Calculated properties

| Crystal | System | Theory | Remark | Segregation energy from the same sort of site in bulk NiSi (negative if bound) (most stable site) [eV] |
|---|---|---|---|---|
| C substituting for Si at the (111) twin boundary in MnP-type NiSi | 0.88 solute atoms per nm² | PBEsol | not checked against measurements | -1.19 |